DFT results

Compound; System; Method; Remark; Result
single Al adatom on θ-TaN(0001), with a full layer of NH in the places of the next N; -; rev-vdW-DF2; an idealized termination; "adatom–N bond length (shortest) at the lowest-barrier diffusion transition state 2.14 Å; adatom z coordinate at the saddle point of the easiest hop, with the clean surface's topmost atom at z = 0 0.43 Å; Bader charge at the transition state of the lowest-barrier hop 1.00 e; size of the adatom's Hirshfeld spin moment at the activated state of the easiest hop 0.00 Bohr magnetons"
gas-phase dissociative ionization e⁻ + SnF(dmamp) → SnF⁺ + dmamp + 2 e⁻; dmamp: 1-dimethylamino-2-methyl-2-propoxo; B2GP-PLYP-D3(BJ)//ωB97X-D3(BJ); not checked against measurements; thermodynamic threshold (T = 0 K) 11.76 eV